underdense amorphous InGaZnO4 of density 5.53 g/cm³, O atom (bonded to 1 In, 1 Ga and 1 Zn; 3.37 Å from the defect) at interstitial H (charge +1; as a hydroxyl; nearest metals Zn at 2.4 Å, Ga at 2.5 Å, Ga at 2.5 Å, In at 2.6 Å and In at 3.0 Å) by r²SCAN (remark: such values missed their lab check; a learned potential made the glass) => oxygen-17 quadrupolar coupling C_Q 6.06 MHz, electric-field-gradient (EFG) asymmetry η 0.50
the reaction Ta(CH3)2Cl* → Ta(CH3)2* + Cl* on Si-terminated TaSi2(10-12) by harmonic transition-state theory on optB88-vdW//rev-vdW-DF2 (remark: the same calculation in rev-vdW-DF2 missed its lab check on barriers; the surface itself rearranges) => log10 of the forward rate constant in s⁻¹ at 200 °C 6.8, log10 of the forward rate constant in s⁻¹ at 300 °C 8.0, log10 of the forward rate constant in s⁻¹ at 400 °C 8.8
Ag_5 cluster on 1L-MoS2, most stable configuration found, no reaction with the surface by rev-vdW-DF2 (remark: the same calculation in r2SCAN+rVV10 missed its lab check) => cluster binding energy per atom vs. separated adatoms on the surface (positive = bound) 0.89 eV, ΔE for detaching one adatom to infinite separation on the surface 1.17 eV, formation energy per atom with respect to bulk metal 1.17 eV, energy released per atom on forming the adsorbed cluster from free gas-phase atoms (positive if exothermic) 1.60 eV, dissociation energy into adsorbed 3-atom and 2-atom clusters 1.34 eV
aqueous-phase ligand substitution [ZnCl(H2O)5]⁺ + Cl⁻ → [ZnCl2(H2O)2] + 3 H2O by DLPNO-CCSD(T)/CBS//B3LYP-D4 plus ωB97M-V/SMD solvation with no outer waters (remark: the same calculation in ωB97M-V/SMD missed its lab check; the method's mean absolute error on like measurements is 9.5 log units) => log10 K_assoc at T = 25 °C 13.7
one Ta atom on free-standing pristine monolayer GaSe, where it lands, in a periodic sheet of 64 atoms by r2SCAN+rVV10 => energy of the highest occupied state referenced to the atom-side vacuum level -4.01 eV, LUMO level, with the atom-side vacuum level as zero -3.56 eV
β-Si3N4(0001) surface with 6.0 NH2/nm² and 6.0 NH/nm², reaction N-H* + Si(nPr)(OMe)3 → N-Si(nPr)(OMe)2* + MeOH (first ligand exchange), slab model with a 1.50 nm² lateral cell by ωB97M-V//r2SCAN+rVV10 with a CCSD(T) cluster correction (remark: r2SCAN+rVV10 missed its lab check on barriers; a higher saddle may lie on the way) => Ea from the adsorbed state 1.26 eV, apparent activation energy (TS relative to the separated reactants) 0.45 eV, backward barrier from the adsorbed products 1.02 eV, ΔE‡_overall, largest rise from any state to a subsequent one, desorption step included 1.26 eV
interstitial H in amorphous In-Ga-Zn oxide (In:Ga:Zn = 3:1:2), 168-atom sample no. 5, Fermi level at the conduction band minimum, against ½H2 by HISS (remark: a learned potential made the glass; not checked against measurements) => formation energy at the most stable site in charge state +1 -0.70 eV, minimum formation energy across sites in the -1 charge state, excluding non-hydride configurations at -1 0.61 eV, formation energy of a hydroxyl with two nearby trapped electrons at the most stable site in charge state -1 0.48 eV
gas-phase dissociation GeCl2(OiPr) → GeCl2 + OiPr by B2GP-PLYP-D3(BJ)//ωB97X-D3(BJ) (remark: not checked against measurements) => ΔE_diss(0 K) 1.88 eV
Ga2O3 in the amorphous state, Ga atom (bonded to 6 O; 2.98 Å from the defect) at interstitial H (charge -1; as H on metal; nearest metals Ga at 1.5 Å, Ga at 2.9 Å, Ga at 2.9 Å, Ga at 3.0 Å and Ga at 3.3 Å) by r²SCAN (remark: not checked against measurements; a learned potential made the glass; usually not the lowest form at this charge; without the cell's charged background, about 0.2 eV higher per unit of positive charge; with the core hole its sign may differ) => Ga 1s binding energy shift in the initial-state approximation, relative to the Ga mean in the pristine film -0.46 eV, defect-induced initial-state shift in the Ga 1s binding energy of the same atom 0.06 eV
Cu2O(100) with 5.6 bridging OH/nm² (model of native copper oxide), reaction O-H* + MoOF4 → O-MoF4(OH)*, 1.43 nm² of surface per supercell by r2SCAN+rVV10 (remark: this method missed its lab check on barriers; an electron probably moves on adsorption) => activation barrier relative to the adsorbed state 1.16 eV
adsorbed OH on tetragonal MoSi2(112) (Si termination, 12.1 O/nm² preadsorbed), slab area 1.24 × 10⁻¹⁴ cm² per cell by RPBE//rev-vdW-DF2 (remark: the same calculation in rev-vdW-DF2 missed its lab check on clean surfaces; the surface itself rearranges; the layer rearranges into a higher form than its reference, and a lower one may exist; the layer has a lower arrangement that the search missed; may include a further rebuilding of the surface) => formation energy relative to H2O(g) and H2(g) -1.36 eV, adsorption energy relative to that on the clean surface (positive = destabilized) -0.27 eV
rutile O2Ti (space group No. 136), silver dopant on a titanium site, total spin moment of 1 μB in the 0 charge state and 0 μB in the -1 charge state, with a metastable structure in the 0 charge state by HSE06 (remark: the spin is unsure; depends on the cell's size) => (0/-) acceptor level above the valence band 0.77 eV, (0/-) acceptor level below the conduction band 2.65 eV
NaCl-type BiLu by PBEsol + Boltzmann transport with electron-phonon scattering (remark: the same calculation in r2SCAN missed its lab check; without dispersion, so weakly bound layers or chains may lie too far apart) => phonon contribution to the electrical resistivity at 295 K 19.9 μΩ·cm, electron mean free path at 295 K, ρλ/ρph 24.0 nm
amorphous SiO2, one NH3 molecule, at one cell's bottleneck, in a ring of 9 Si and 9 O atoms, centred 2.17 Å from the nearest atom of the undisturbed glass, closest contact H to O 2.05 Å by transition-state theory on r2SCAN+rVV10 (remark: not checked against measurements; a learned potential made the glass; may hold only below about 10^3 Pa; uncertain by an order of magnitude or more; a real film may be far more permeable) => log₁₀[P/(mol m⁻¹ s⁻¹ Pa⁻¹)] (that cell, dilute gas, 25 °C) -21.0
substitutional Cl on Al sites at the Σ3 (112)[1-10] STGB in CsCl-structured NiAl, 1.24 solute atoms/nm² by LAK + Landauer transport (remark: the same calculation in r2SCAN missed its lab check on pure metals' clean boundaries; may not be converged) => solute contribution to the specific grain boundary resistance 0.151 fΩ m², ASR (area-specific resistance) 0.457 fΩ m², mean reflection coefficient for electrons 32.3 %, Landauer G/A 0.7072 ×10¹⁵ S/m²
single Ag atom on freestanding pristine monolayer GaS, adsorption site, 64-atom periodic sheet by r2SCAN+rVV10 => energy of the highest occupied state referenced to the atom-side vacuum level -4.28 eV, LUMO level, with the atom-side vacuum level as zero -3.74 eV
hydroxylated α-Al2O3(0001), with 15.3 bridging OH per nm², band of the Al-O stretch of OH bonded to two Al and Hf (mixed with the motion of the slab's own bonds; bend of OH bonded to two Al; the lower in wavenumber of 2 such; one mode per cell) at the reacting site after the step O-H* + O-HfCl3* → (O)2HfCl2* + HCl (earlier: HfCl4 binds at O-H and loses Cl as HCl), 1.4 nm² cell by PBEsol (remark: the product may have lower forms) => mean internuclear distance r of the bonds taking part in the stretch 1.878 angstrom
Ge-doped antipolar orthorhombic Pbca ZrO2 with 6.25% of the cation sites occupied by Ge, film constrained in plane to the (001) net of the polar phase, biaxially strained by -1%, own lowest-energy orientation, alloy modeled by one Zr30Ge2O64 SQS by LDA (remark: not checked against measurements) => minimum pseudocubic lattice parameter 4.948 angstrom, length of the middle pseudocubic axis 5.030 angstrom, longest edge of the pseudocubic cell 5.176 angstrom
gaseous SnF(OH)3⁺, doublet, cation of: fluorotrihydroxotin by ωB97X-D3(BJ) => widest angle at tin between two Sn–O bonds 117 degrees
Al on Zr's site in a stack of orthorhombic Hf0.5Zr0.5O2 between W(001) electrodes with 6.0 more O per nm², 3.1 Å from the electrode's outer plane at interface 1, in the orthorhombic Hf0.5Zr0.5O2, at a site bonded to 7 O, 7.5×10¹³ per cm² by PBEsol (remark: one site in one model; only its sign was checked against measurements) => shift in electron barrier height (positive if the EWF increases) -0.06 eV
bcc Mo(321) surface vacancy, bulk-truncated surface, enlarged supercell with 144 sites by PBEsol (remark: the same calculation in r2SCAN missed its lab check on pure metals' adatoms; a lower path may exist) => migration barrier across [-111] 2.57 eV
Ni(iPr-amd)2 adsorbed on Ni/Si-terminated NiSi(111), iPr-amd: N,N'-diisopropylacetamidinate by optB88-vdW//rev-vdW-DF2 (remark: the same calculation in rev-vdW-DF2 missed its lab check) => adsorption energy (negative values indicate binding) -3.80 eV, E_form using solid Ni and CH4, NH3 and H2 gases as references 10.87 eV
amorphous HfO2 surface at a coverage of 6.7 OH per nm², surface Hf atom (bonded to 6 O, and to F of the adsorbate; 3.0 Å below the adsorbate-free surface's top heavy atom) beside reacted HF (split into F (on Hf) and H (on O)), surface coverage 0.84 nm⁻² by r2SCAN+rVV10 (remark: one small patch, and a learned potential made the glass; other products may be lower) => min. Hf-O bond distance 2.07 angstrom, maximum Hf–O bond length 2.32 angstrom, interatomic distance of the Hf-F bond (substrate to adsorbate) 2.00 angstrom
the gas-phase ligand exchange TiF4 + AlCl3 → TiClF3 + AlCl2F by collision-limit rate theory on r2SCAN-D4//ωB97X-D3(BJ) (remark: not checked against measurements; no saddle was found, and the real rate may be far lower) => upper bound on log10 k_HPL at 100 °C (k in cm³/molecule/s) -9.6, upper bound on log10 k_HPL at 200 °C (k in cm³/molecule/s) -9.6, upper bound on log10 k_HPL at 300 °C (k in cm³/molecule/s) -9.5, upper bound on log10 k_HPL at 400 °C (k in cm³/molecule/s) -9.5